Simulation summary

Crystal & Symmetry & Functional & Result \\
\hline
TaW2Si6 & C222 & r2SCAN+rVV10 & density 9.73 g/cm3; energy relative to the most stable decomposition products 54 meV atom⁻¹; cohesive energy E$_c$ 6.33 eV atom⁻¹; density of states at the Fermi energy 0.21 per eV per atom \\
monoclinic CrInO$_3$ & P2$_1$/c & r2SCAN+U & density 6.34 g/cm3 \\
trigonal Ga$_6$AuAg$_2$Li$_3$O$_{12}$ & P$\bar{3}$1m & r2SCAN meta-GGA & modulus of rigidity 62 GPa; E-modulus 163 GPa \\
trigonal Ti$_5$ZnHgN$_4$ & P3m1 & r2SCAN meta-GGA & magnetization M 0.0 μB per atom \\
monoclinic Au$_2$ReNb$_3$ & P2/m & r2SCAN meta-GGA & E$_{form}$ -0.2 eV atom⁻¹ \\
hexagonal InPdTh & P$\bar{6}$2m & r2SCAN meta-GGA & density 10.76 g/cm3; energy relative to the most stable decomposition products -53 meV atom⁻¹; cohesive energy E$_c$ 4.96 eV atom⁻¹; density of states at the Fermi energy 0.48 per eV per atom \\
cubic Sn$_6$Cd$_6$IrLa$_4$ & Im$\bar{3}$m & r2SCAN meta-GGA & magnetization M 0.0 μB per atom \\
tetragonal Ru$_2$HfY & P4/mmm & r2SCAN meta-GGA & E$_{form}$ -0.6 eV atom⁻¹ \\